Simulation summary

compound	symmetry	theory	remark	highest zone-center phonon frequency [cm-1]
RuCuPtAl	F-43m	PET-OMat-S (machine-learned potential)	without LO-TO splitting	238
Sc3Ni2Cd	P4/mmm	HSEsol	without LO-TO splitting	290
LaFeCuAl5	Imm2	MACE-MPA-0 (machine-learned potential)	without LO-TO splitting	404
Ta2Nb2Ni5	Immm	PET-OMat-S (machine-learned potential)	without LO-TO splitting	240
Hg2Tl4SeTe	P2/m	PBEsol	without LO-TO splitting	102
ZnHg4S5	P3m1	PET-OMAD-S (machine-learned potential)	without LO-TO splitting	321
BaTiH4	R-3m	r²SCAN	without LO-TO splitting	1552
Nb2P3	C2/m	PET-OMat-S (machine-learned potential)	without LO-TO splitting	424